Calculated properties

Task: estimate the HISS result for interstitial carbon near the 4H-SiC(11$\bar{2}$0)/SiO$_{2}$ interface (in amorphous SiO$_{2}$, 2.2 Å from interface 1, coordinated by 1 O and 1 Si in charge state +2 and by 1 O and 2 Si in charge state -2) (remark: one site in one model; includes a wider rearrangement of the stack; the same calculation in HSE06 missed its lab check).
Answer: defect effective U parameter centered on charge state 0 3.35 eV

Task: estimate the DD-PBE0 result for nitrogen substituting for oxygen in amorphous InGaZnO$_{4}$ with a low density of 5.24 g/cm³ (at an O position whose bonds measured 1.82 and 1.89 Å to Ga and 2.03 Å to Zn before the defect was introduced) (remark: a learned potential made the glass; not checked against measurements, and a related check on crystals missed; a single hole may be bound too weakly; one site in one model).
Answer: effective electron correlation energy (U) 0.88 eV